Mo2ReSSe5 [Cm], -1.6% biaxial strain in the (001) plane by mBEEF => electronic density of states near the Fermi level (within about 0.2 eV) 0.452 states/eV per atom
ZrAl3-type Pd3In [I4/mmm] by OFR2 (remark: doubtful: the average over energy may be far from the value at the Fermi level itself, and can even change the other way) => electronic density of states near the Fermi level (within about 0.2 eV) 0.452 states/eV per atom
TiLi2 [P6/mmm] by rSCAN => electronic density of states near the Fermi level (within about 0.2 eV) 0.823 states/eV per atom, mean Fermi velocity ⟨vF⟩ 3.396 10⁵ m/s
Ta2Pb [Cmcm] by LAK => electronic density of states near the Fermi level (within about 0.2 eV) 0.413 states/eV per atom
PbGe [P63mc], on the lattice of SnGe by DFT-HSE06 => electronic density of states near the Fermi level (within about 0.2 eV) 0.039 states/eV per atom
HfNiCuAl [F-43m] by DFT-PBEsol => electronic density of states near the Fermi level (within about 0.2 eV) 0.437 states/eV per atom, mean Fermi velocity ⟨vF⟩ 4.187 10⁵ m/s, G_Hill 55.30 GPa, VRH-averaged elastic modulus E 148.9 GPa, elastic tensor component C11 211.0 GPa, elastic tensor component C12 136.7 GPa
ScMo5 [C2/m], +1.5% equibiaxial strain in (001), other strain components zero by r2SCAN+SOC => electronic density of states near the Fermi level (within about 0.2 eV) 0.672 states/eV per atom, ΔE vs. the undeformed cell 10.95 meV per atom, mean biaxial stress (tension positive) 6.906 GPa
WNi4 [I4/m] by r2SCAN+SOC => electronic density of states near the Fermi level (within about 0.2 eV) 0.865 states/eV per atom
CsLiCdF6 [P312] by DFT-HSE06 => electronic density of states near the Fermi level (within about 0.2 eV) 0.849 states/eV per atom
VAuGa [P-62m], keeping the VIrGa lattice by optB86b-vdW+SOC => electronic density of states near the Fermi level (within about 0.2 eV) 0.966 states/eV per atom, maximum atom-resolved spin moment 1.010 μ_B, largest magnitude of the atomic orbital moment μL 0.025 μ_B
La2Ni3Si [P-6m2] by r2SCAN-L => electronic density of states near the Fermi level (within about 0.2 eV) 0.679 states/eV per atom
V2W [I4/mmm] by DFT-r2SCAN => electronic density of states near the Fermi level (within about 0.2 eV) 1.157 states/eV per atom, mean Fermi velocity ⟨vF⟩ 4.220 10⁵ m/s
SnPdTe3S [Cm] by HSE06+D3(BJ) (remark: doubtful) => electronic density of states near the Fermi level (within about 0.2 eV) 0.325 states/eV per atom
TiPSe [Immm] by MS0 => electronic density of states near the Fermi level (within about 0.2 eV) 0.159 states/eV per atom
Ca2LaS3 [P-3m1] by DFT-HSE06 => electronic density of states near the Fermi level (within about 0.2 eV) 0.218 states/eV per atom
CuPt-type GaAs0.5Sb0.5 by DFT-r2SCAN => electronic density of states near the Fermi level (within about 0.2 eV) 0.016 states/eV per atom